[DFT (r2SCAN)] Ba2Ca3Ag4 (space group No. 14): V_zz(Ba) = -3.78 ×10²¹ V/m², asymmetry parameter of the electric field gradient at Ba = 0.71, Ba quadrupolar coupling constant C_Q (absolute value) = 21.6 MHz, highest Ba NQR frequency = 11.7 MHz